Computed values

| Formula | System | Theory | Bader charge of the reacting Ru atom at the transition state [e] | Bader charge of the reacting C atom at the transition state [e] | Bader charge of the reacting S atom at the transition state [e] |
|---|---|---|---|---|---|
| Ru(0001) at full monolayer H* coverage on fcc sites | reaction BuSH → SH* + C4H9* (BuSH = butanethiol), 1.01 nm² supercell | r²SCAN+rVV10 | 0.27 | -0.06 | -0.16 |